loss of CO from GaBr3(CO) to give GaBr3 in the gas phase
functional: r²SCAN-D4//ωB97X-D3(BJ)
remark: not checked against measurements
bond dissociation energy D_0: 0.31 eV

IrSi deposition on the Si-terminated (011) face of IrSi (indexed with b < a < c) by thermal ALD with successive exposures to IrH(PF3)4 and SiH3CH3, doses: 10 Pa for 2 s then 100 Pa for 10 s, with 5 s purges
functional: a mean-field microkinetic model on optB88-vdW//rev-vdW-DF2 (worse than guessing on published processes)
remark: this model missed its lab check; growth from the precursor alone may be false; no growth of IrSi, with solid SiP favoured; that may be false, as this functional puts deposition too far uphill; not yet steady
net Ir growth per cycle at 400 °C: 0.0098 atoms/nm²
net Si growth per cycle at 400 °C: 0.016 atoms/nm²

Fe-doped tetragonal (P42/nmc) ZrO2 with Fe on 12.5% of cation sites and compensating vacancies on 3.12% of O sites, stress-free, Zr28Fe4O62 SQS supercell, one configuration
functional: HSE06
remark: not checked against measurements; the tetragonal cell is distorted, and is tetragonal only on average
minimum pseudocubic lattice parameter: 5.065 Å
b_pc (a_pc ≤ b_pc ≤ c_pc): 5.101 Å
length of the longest pseudocubic cell edge: 5.149 Å

a-InGaZnO4 cooled at a rate of 270 × 10¹² K/s, O atom (bonded to 2 In and 2 Zn; 3.73 Å from the defect) at an O vacancy holding one H (charge -1; as H on metal; the missing O was bonded to 1 In, 1 Ga and 2 Zn; nearest metals Zn at 1.8 Å, In at 2.0 Å, Ga at 2.2 Å, Zn at 2.3 Å and In at 3.4 Å)
functional: r²SCAN
remark: such values missed their lab check; a learned potential made the glass; it may ionize in a larger cell; metals trap two of the electrons, and in HSE06 such forms are almost never as stable as charge +1; includes a lasting rearrangement of the glass; the sign means little, as η is near 1
¹⁷O C_Q: 2.71 MHz
EFG asymmetry parameter η: 0.92

two-atom system of uncharged P and Hg in free space, lowest-energy electronic solution found, vs. two non-interacting atoms
functional: scalar-relativistic LDA
remark: not checked against measurements
interaction energy at a separation of 0.6 Å: 959.7 eV
interaction energy at a separation of 0.7 Å: 574.1 eV
interaction energy at a separation of 0.8 Å: 351.8 eV
interaction energy at a separation of 0.9 Å: 216.9 eV
interaction energy at a separation of 1 Å: 134.7 eV
interaction energy at a separation of 1.1 Å: 84.97 eV

gaseous BH2(NMe3), name: dihydrido(trimethylamine)boron
functional: ωB97M-V//ωB97X-D3(BJ)
contribution of boron 2p atomic orbitals to the molecular orbital that loses an electron on vertical ionization: 84 %
contribution of boron 2s atomic orbitals to the molecular orbital that loses an electron on vertical ionization: 6 %
hole-orbital weight outside the occupied free-atom shells (vertical ionization): 5 %
RMS radius of the orbital vacated by vertical ionization: 1.6 Å

amorphous In-Zn oxide (In:Zn = 2:1), O atom (bonded to 3 In and 1 Zn; 3.93 Å from the defect) at an O vacancy (charge +2; the missing O was bonded to 1 In and 3 Zn; nearest metals Zn at 2.0 Å, Zn at 2.0 Å, Zn at 2.3 Å, In at 2.7 Å and In at 3.3 Å)
functional: r²SCAN
remark: not checked against measurements; a learned potential made the glass; without the cell's charged background, about 0.2 eV higher per unit of positive charge; with the core hole its sign may differ
initial-state ΔBE(O 1s) vs. the O mean in the defect-free film: -0.14 eV
initial-state O 1s core-level binding energy shift relative to the same atom in the defect-free structure: -0.02 eV

the gas-phase reaction HMe-amd → CH3NC(CH3)NH + CH3, HMe-amd: N,N'-dimethylacetamidine
functional: PBE0-D3(BJ)
remark: not checked against measurements
molar enthalpy of reaction at 298 K: 324.0 kJ mol⁻¹
entropy change of the reaction at 298 K and 1 bar: 161 J/(mol K)

hydrogen-terminated germanium (110) with one Ge-H bond per top-layer atom, etch step (*Ge)(*GeH)GeF2 + F2(g) → (*Ge)GeF3 + *GeHF (F2 breaking the Ge-Ge chain bond; once the site has reacted with 1 HF), 1.36 nm² surface cell
functional: HSE06-D3(BJ)//r²SCAN+rVV10
remark: not checked against measurements
ΔE_rxn from isolated reactants to product: -5.71 eV
product energy relative to the separated reactants at the best site found: -5.96 eV

amorphous Si3N4 film surface with NH2 and NH site densities of 4.3 and 4.3 nm⁻², respectively, reaction Ru(dmbd)(CO)3 → Ru(dmbd)(CO)2* + CO (Ru(dmbd)(CO)3 = tricarbonyl(2,3-dimethylbutadiene)ruthenium) at a full inhibitor layer of butanal (bound by butanal → C4H8O*; 0.9 per nm²), surface cell area 1.16 nm², p = 10 Pa
functional: transition-state theory on ωB97M-V//r²SCAN+rVV10
remark: not checked against measurements; from a constrained structure, not a true saddle; its edge-sharing tetrahedra may be unusually reactive; one patch of a glass that a learned potential made; the constraint may raise the top; the slab has a lower form; the true top may be higher; with estimated vibrations
Arrhenius parameter E_a for the rate constant from the adsorbed state at 250 °C: 1.73 eV
common logarithm of the forward reaction rate coefficient (per second, from the adsorbed state) at 250 °C: -2.5
log10 of the reactive uptake coefficient at 250 °C: -14.5

gas-phase dissociative electron attachment e⁻ + Mo(cod)(CO)3 → Mo(cod)(CO)2⁻ + CO, cod: 1,5-cyclooctadiene
functional: r²SCAN-D4//ωB97X-D3(BJ)
remark: not checked against measurements
thermochemical threshold at 0 K: 1.02 eV

bare copper(111), tetrakis(dimethylamido)hafnium adsorbed on a full inhibitor layer of benzenethiol (bound by PhSH → C6H5S* + ½ H2; 5.4 per nm²), less one molecule per cell,, surface cell area 1.48 nm², p = 10 Pa
functional: transition-state theory on r²SCAN+rVV10
remark: not checked against measurements; with estimated vibrations
log10 of the equilibrium site occupancy (fraction of sites) by the intact molecule at 250 °C, neglecting reactions: -9.7

amorphous SiO2 with 4.1 OH per nm², band of the antisymmetric C-H stretch of CH3 bonded to N (the higher in wavenumber of 2 such; one mode per cell) at the reacting site before the step O-H* + O-SiMe2(NMe2)* → (O)2SiMe2* + HNMe2 (earlier: SiMe2(NMe2)2 binds at O-H and loses NMe2 as HNMe2), 1.5 nm² cell
functional: rev-vdW-DF2
remark: not checked against measurements; one small patch, and a learned potential made the glass
per-cell infrared absorption intensity for light polarized normal to the surface: 1.3 km/mol

bare m-HfO2(-111), reaction SiMe2(NMe2)2 → SiMe2(NMe2)* + NMe2* (dissociative adsorption), 1.31 nm² surface cell
functional: r²SCAN+rVV10
remark: the saddle may be that of another motion
Bader net atomic charge on the reacting Hf atom, transition state: 2.71 e
Bader net atomic charge on the reacting O atom, transition state: -1.46 e
Bader net atomic charge on the reacting Si atom, transition state: 3.04 e
Bader net atomic charge on the reacting N atom, transition state: -1.35 e

H-covered Si0.5Ge0.5(001) 2×1 surface, epitaxially strained by −2.0% to match Si, reaction GeH4(g) + H* → GeH3* + H2(g) (exchange with a surface group; the molecule's Ge atom gives one of its own H atoms to the leaving group, and takes the surface's) at a surface Si atom, 2.36 nm² surface cell
functional: transition-state theory on HSE06-D3(BJ)//r²SCAN+rVV10
remark: not checked against measurements; a lower path may exist; one random arrangement of the alloy
log10(rate/s⁻¹) per free site from the gas at 1 Torr, 400 °C: -9.0
log10(rate/s⁻¹) per free site from the gas at 1 Torr, 600 °C: -5.7
log10(rate/s⁻¹) per free site from the gas at 1 Torr, 800 °C: -3.6
log10(rate/s⁻¹) per free site from the gas at 1 Torr, 1000 °C: -2.1
log10 of the rate constant in s⁻¹ from the adsorbed state at 400 °C: -2.1
log10 of the rate constant in s⁻¹ from the adsorbed state at 600 °C: 1.5

gas-phase dissociative electron attachment e⁻ + GaMe(SH) → Ga(SH)⁻ + CH3
functional: ωB97M-V//ωB97X-D3(BJ)
remark: not checked against measurements
thermochemical threshold at 0 K: 0.88 eV

Ti(NH2)(HF)F3(a) → Ti(NH2)F3(a) + HF(a), TiN(100), N/Ti termination
functional: rev-vdW-DF2
remark: freeing the products takes more than this barrier; a reactant or product has no intact minimum
length of the breaking Ti-F bond in the transition state: 3.31 Å
ν‡ (magnitude of the imaginary frequency, fixed slab): 33 cm^-1
net Bader charge of the adsorbate at the transition state: -0.81 e
zero-point vibrational energy correction to the forward reaction barrier: 0.00 eV

tetragonal tin(II) oxide, Na_Sn
functional: HSE06
remark: this method missed its lab check
highest stable charge state: 0.00 e
lower end of the stable charge-state range: -1 e

fluorinated wurtzite ZnO(10-10), with 11.9 F per nm², reaction Zn* + 2 F* + 2 NH3(g) → Zn vacancy + ZnF2(NH3)2(g) at a top Zn atom (originally bonded to 4 F and 1 O), 1.34 nm² cell
functional: rev-vdW-DF2//r²SCAN+rVV10
remark: not checked against measurements; the surface is metastable, as it has a lower form
overall energy of reaction per atom etched: 0.66 eV

clean Si(100)-p(2×2) surface with asymmetric dimers, surface Si atom (bonded to 3 Si, and to Hf of the adsorbate; 0.3 Å below the adsorbate-free surface's top heavy atom) beside the adsorbed product of the step HfCp(NMe2)3 → Hf(C5H5)(NMe2)2* + NMe2*, adsorption density 0.85 nm⁻²
functional: HSE06 ΔSCF on r²SCAN+rVV10 geometries
remark: its lab check passed, but had no case like this; the product may have lower forms
silicon 2p3/2 ionisation energy referred to the adsorbate-free surface's vacuum level after calibration against a single measured line: 104.09 eV
Si 2p3/2 core-level shift with respect to the substrate line: -0.20 eV

amorphous Al2O3 surface at a coverage of 7.2 OH per nm², Br atom (in Br3Si; bonded to Si; one of 3 alike) of reacted SiBr4 (split into Br3HOSi (with OH from the slab, with no bond to the surface) and Br (on Al)), adsorption density 0.90 nm⁻²
functional: PBEsol ΔSCF on r²SCAN+rVV10 geometries
remark: not checked against measurements; one small patch, and a learned potential made the glass; the surface is metastable, as it has a lower form; other products may be lower
Br 3d5/2 XPS chemical shift referenced to the Br atom bonded to Si in the free SiBr4 molecule: -1.34 eV

polar orthorhombic ZrO2 (space group 29) with cation-site Ba at 3.12% and compensating O vacancies on 1.56% of the O sublattice, ε_xx = ε_yy = +2% referred to the polar phase's (111) plane, this phase's own lowest-energy orientation, one SQS realization, Zr31BaO63
functional: PBEsol
remark: not checked against measurements
calculated band-gap energy (counting any defect levels): 3.69 eV

In in I4/mmm, body-centred tetragonal structure, in tension along [100], other stresses relaxed
functional: r²SCAN
remark: in r2SCAN the structure is unstable, or nearly so, even before it's strained
transverse strain along [010] at 1% tensile strain: 0.1 %
transverse strain along [010] at 1.75% tensile strain: 0.6 %
transverse strain along [010] at 2.1% tensile strain: 0.7 %
transverse strain along [010] at 2.5% tensile strain: 1.0 %

monoclinic zirconium(IV) oxide, Te_O, O site with 3 Zr ligands, mean bond length 2.09 Å, net spin moment 1 μB when the charge is +1 and 0 μB when it is 0
functional: DD-r²SCAN
remark: it has rearranged away from the named sites; one charge is never the lowest (negative U); such values missed their lab check
vertical PL energy, conduction band electron captured by the defect at q = +1: 1.85 eV
Franck-Condon photoionization energy for electron release from charge 0: 3.98 eV